Computed values

the aqueous cleavage of the Si-O bond of SiF3-OSiH3 (a cluster model of SiO2) by acid hydrolysis with H3O⁺, 1 further explicit water, etchant at 1 mol/L, associative path; ωB97M-V/C-PCM//B3LYP-D4 (remark: this method missed its lab check; a structure keeps a stray imaginary mode; with so few waters the separated reactants lie too high, so the etchant seems too reactive); Gibbs energy of the second intermediate relative to the separated reactants (adduct, 25 °C) 83.4 kJ/mol